Calculations on orthorhombic ordered SrPtGa0.5Al0.5 (Ibam, no. 72) with r2SCAN yield an atomic volume of 23.3 A^3/atom.
With r2SCAN+rVV10, we obtain for tetragonal Ag4MnTe4 (I-42m, no. 121) a total magnetic moment per atom of 0.00 μB/atom.
With r2SCAN+U+rVV10, we obtain for CuCo2Cl6 (C2/c) a ΔHf of -0.86 eV/atom.
With r2SCAN, we obtain for orthorhombic La2RhPtIn4 (Amm2, no. 38) an average interband contribution to Im(ε) in the 800–2500 nm range of 29.